- MoC, (10-10) film, about 10 Å thick, with As for the outermost C: DFT-PBE work function 4.89 eV
- 1T-SnSSe, atomically thin sheet, N = 4 layers: HSE06@PBE calculated smallest direct gap 1.486 eV